Q: What does transition-state theory on rev-vdW-DF2//r2SCAN+rVV10 give for tricarbonyl(cycloheptatriene)molybdenum adsorbed on a full inhibitor layer of acetic acid (bound by AcOH + OH* → C2H3O2* + H2O; 5.4 per nm²), less one molecule per cell, on a-Al2O3 with a surface OH coverage of 7.2 per nm² (A = 1.11 nm², P = 10 Pa) (remark: not checked against measurements; one patch of a glass that a learned potential made; the reference layer relaxed to a lower form; the slab has a lower form; with estimated vibrations)?
A: The log10(equilibrium coverage) of the molecularly adsorbed species at 250 °C, as a fraction of sites and with reactions neglected is -7.8.

Q: What does transition-state theory on optB88-vdW//r2SCAN+rVV10 give for tetrakis(dimethylamido)titanium adsorbed on a full inhibitor layer of acetic acid (bound by AcOH → C2H3O2* + ½ H2; 7.6 per nm²) on clean (0001) facet of Ru (A = 1.57 nm², P = 10 Pa) (remark: not checked against measurements; with estimated vibrations)?
A: The log10(equilibrium coverage) of the molecularly adsorbed species at 250 °C, as a fraction of sites and with reactions neglected is -8.5.

Q: What does transition-state theory on ωB97M-V//r2SCAN+rVV10 give for dichlorobis(cyclopentadienyl)hafnium adsorbed on methyl-terminated amorphous SiO2 with residual OH (2.8 Si-CH3 and 1.4 OH per nm²), a model of SiOCH (A = 1.45 nm², P = 10 Pa) (remark: not checked against measurements; one patch of a glass that a learned potential made; the slab may have a lower form)?
A: The log10(equilibrium coverage) of the molecularly adsorbed species at 250 °C, as a fraction of sites and with reactions neglected is -5.9.

Task: estimate the transition-state theory on optB88-vdW//r2SCAN+rVV10 result for HfCl4 adsorbed on a full inhibitor layer of 1,2-ethanedithiol (bound by ethanedithiol → C2H4* + 2 S* + H2; 2.0 per nm²) on clean (110) facet of W (A = 1.48 nm², P = 10 Pa) (remark: not checked against measurements; the inhibitors move aside, over an unknown barrier; with estimated vibrations).
Answer: log10(equilibrium coverage) of the molecularly adsorbed species at 250 °C, as a fraction of sites and with reactions neglected -4.7

Q: What does transition-state theory on optB88-vdW//r2SCAN+rVV10 give for MoCl5 adsorbed on a full inhibitor layer of N,N-dimethylaniline (bound by PhNMe2 → C8H10N* + ½ H2; 2.0 per nm²) on bare Mo(110) (1.54 nm² cell, gas at 10 Pa) (remark: not checked against measurements; with estimated vibrations)?
A: The log10(equilibrium coverage) of the molecularly adsorbed species at 400 °C, as a fraction of sites and with reactions neglected is 0.0.

Q: What does transition-state theory on rev-vdW-DF2//r2SCAN+rVV10 give for MoO2Cl2 adsorbed on a full inhibitor layer of bis(dimethylamino)dimethylsilane (bound by SiMe2(NMe2)2 + H* → SiC4H12N* + C2H7N; 2.3 per nm²) on hydroxylated monoclinic ZrO2(-111), with 4.5 bridging OH per nm² (1.33 nm² cell, gas at 10 Pa) (remark: not checked against measurements; the reference layer relaxed to a lower form; with estimated vibrations)?
A: The log10(equilibrium coverage) of the molecularly adsorbed species at 400 °C, as a fraction of sites and with reactions neglected is -11.2.

Task: estimate the transition-state theory on r2SCAN+rVV10 result for RuO4 adsorbed on a full inhibitor layer of butanoic acid (bound by nPrCOOH + NH2* → C4H7O2* + NH3; 4.3 per nm²) on amorphous Si3N4 with 4.3 NH2 and 4.3 NH per nm² (1.16 nm² cell, gas at 10 Pa) (remark: not checked against measurements; one patch of a glass that a learned potential made; the slab has a lower form; with estimated vibrations).
Answer: log10(equilibrium coverage) of the molecularly adsorbed species at 250 °C, as a fraction of sites and with reactions neglected -6.5

Task: estimate the transition-state theory on rev-vdW-DF2//r2SCAN+rVV10 result for WCl5 adsorbed on a full inhibitor layer of bis(dimethylamino)dimethylsilane (bound by SiMe2(NMe2)2 → SiC4H12N* + C2H6N*; 1.1 per nm²), less one molecule per cell, on bare (100) face of TiN (A = 1.78 nm², P = 10 Pa) (remark: not checked against measurements; its electronic state is in doubt; with estimated vibrations).
Answer: log10(equilibrium coverage) of the molecularly adsorbed species at 400 °C, as a fraction of sites and with reactions neglected 0.0

Task: estimate the transition-state theory on ωB97M-V//r2SCAN+rVV10 result for tetrakis(dimethylamido)hafnium adsorbed on a full inhibitor layer of acetic acid (bound by AcOH + OH* → C2H3O2* + H2O; 6.7 per nm²) on a-HfO2 with a surface OH coverage of 6.7 per nm² (A = 1.19 nm², P = 10 Pa) (remark: not checked against measurements; one patch of a glass that a learned potential made; with estimated vibrations).
Answer: log10(equilibrium coverage) of the molecularly adsorbed species at 250 °C, as a fraction of sites and with reactions neglected -11.6

Task: estimate the transition-state theory on optB88-vdW//r2SCAN+rVV10 result for HfI4 adsorbed on a full inhibitor layer of acetylacetone (enol) (bound by Hacac → C5H7O2* + ½ H2; 2.7 per nm²) on clean (111) facet of Cu (A = 1.48 nm², P = 10 Pa) (remark: not checked against measurements; it binds more strongly between the inhibitors; with estimated vibrations).
Answer: log10(equilibrium coverage) of the molecularly adsorbed species at 250 °C, as a fraction of sites and with reactions neglected -8.8